Simulation summary

formula  space group  system  method  remark  result
PdSbF6  Fm-3m  neutral Sb vacancy, 32-atom cell, from the pure elements  DFT (r2SCAN)  doubtful  formation energy 6.96 eV
Cs4Cl3Br  Cmmm  I substituting for Cl (site 2 of 2), 1 in 12  hybrid DFT (HSE06)  -  lattice parameter a 10.14 angstrom; b lattice parameter 14.35 angstrom; c 5.064 angstrom; average nearest-neighbor distance at the 6-coordinate dopant site 3.767 angstrom; relative change in volume per atom 2.058 %